Simulation summary

## Sr2NiPtN (P4/mmm)
r²SCAN results
occupation n_3d per Ni atom: 8.7
band center ε_3d − EF of occupied Ni states: -2.22 eV
occupation n_5d per Pt atom: 9.6
band center ε_5d − EF of occupied Pt states: -2.19 eV
occupation n_2p per N atom: 4.5
band center ε_2p − EF of occupied N states: -3.95 eV

## Ce₂SCl₄ (C2/c, monoclinic)
r²SCAN+U shifted to the HSE06 gap results
long-wavelength refractive index: 1.93
high-frequency dielectric constant: 3.74
refractive index at a wavelength of 589 nm: 1.97
long-wavelength birefringence: 0.053
refractive-index anisotropy at 589 nm: 0.059
Abbe number (νd): 36

## InPu2F8 (Cm)
r²SCAN+U results
closest Pu–F contact distance: 2.29 Å
closest In–F contact distance: 2.72 Å

## Cu-Zn-Ga compound CuZn₂Ga (P4/mmm, tetragonal)
r²SCAN results
Im ε_inter at ħω = 3 eV: 17
Im ε_inter at ħω = 5 eV: 3.8

## LaRhPF (P4/nmm, tetragonal)
r²SCAN results
colour parameter L*: 70
a* value: 8
CIE 1976 b* coordinate: -4
chroma (C*ab): 9

## Ni-Pt-Zn compound NiPtZn₂ (I4/mmm, tetragonal)
r²SCAN results
plasma frequency: 6.78 eV
r.m.s. Fermi speed: 8.96 ×10⁵ m/s
figure of merit ρ0λ: 10.1 ×10⁻¹⁶ Ω m²
minimum plasma energy ħω_p: 5.87 eV
Drude plasma energy (maximum over directions): 8.31 eV
electrical resistivity times electron mean free path (ρ·λ) for transport along the best axis: 6.86 ×10⁻¹⁶ Ω m²

## Ca6N3Br2Cl (P-3m1)
r²SCAN results
ΔEf: -1.7 eV/atom

## C₂₆H₃₄N₄O₁₀ (P-1, triclinic)
r²SCAN+rVV10 results
closest H–O contact distance: 0.97 Å
closest H–N contact distance: 1.04 Å
closest C–H contact distance: 1.08 Å
closest C–O contact distance: 1.25 Å
closest C–N contact distance: 1.34 Å
dNN(C–C): 1.36 Å

## alpha-iron(II) molybdate (C2/m, monoclinic)
r²SCAN+U shifted to the HSE06 gap results
refractive index nb at 589 nm: 2.66
nc(589 nm): 2.69
refractive index at 589 nm normal to the bc plane: 3.07

## Cr-Co-Rh compound CrCo₂Rh (I-4m2, tetragonal)
r²SCAN results
ħω_p (intraband, unscreened): 5.00 eV
lowest of the three principal unscreened plasma energies: 4.61 eV
lowest plasmon energy ħω_pl: 10.78 eV
−Re(ε)/Im(ε) at a wavelength of 633 nm: 0.02
solar absorptivity of the opaque material: 34 %
visible light transmittance of a 10 nm film: 12 %

## cesium cerium protactinium sulfide (Cs₂Ce₂PaS₆) (C2/m, monoclinic)
r²SCAN+rVV10 shifted to the HSE06 gap results
calculated onset energy in excess of the band gap Eg: 0.03 eV
direct optical absorption onset E_onset at 10 μm⁻¹: 4.69 eV
direct-transition absorption coefficient α(589 nm): 6.0 per μm
photovoltaic efficiency limit of a 0.5 μm film from direct optical transitions: 21.3 %

## Ba2AsP (Cm)
r²SCAN+rVV10 results
conduction-band effective mass: 0.67 m_0

## lithium silver sulfide (LiAgS) (Cmme, orthorhombic)
r²SCAN shifted to the HSE06 gap results
long-wavelength refractive index: 2.29
high-frequency dielectric constant: 5.26
refractive index at a wavelength of 589 nm: 2.42
long-wavelength birefringence: 0.119
refractive-index anisotropy at 589 nm: 0.134
Abbe number (νd): 13

## Tb2TeS2 (Immm)
r²SCAN+rVV10 results
S 3p-band center vs. VBM (occupied states): -2.35 eV

## barium palladium oxide (BaPdO₂) (Cmcm, orthorhombic)
r²SCAN results
11 component of the elastic stiffness tensor in Voigt notation: 79.3 GPa
12 component of the elastic stiffness tensor in Voigt notation: 60.4 GPa
13 component of the elastic stiffness tensor in Voigt notation: 49.5 GPa
22 component of the elastic stiffness tensor in Voigt notation: 139 GPa
23 component of the elastic stiffness tensor in Voigt notation: 66.9 GPa
33 component of the elastic stiffness tensor in Voigt notation: 187 GPa

## CsSbBrF₃ (P-1, triclinic)
r²SCAN results
11 component of the elastic stiffness tensor in Voigt notation: 21.3 GPa
12 component of the elastic stiffness tensor in Voigt notation: 9.9 GPa
13 component of the elastic stiffness tensor in Voigt notation: 11.3 GPa
22 component of the elastic stiffness tensor in Voigt notation: 23.5 GPa
23 component of the elastic stiffness tensor in Voigt notation: 11.6 GPa
33 component of the elastic stiffness tensor in Voigt notation: 31.7 GPa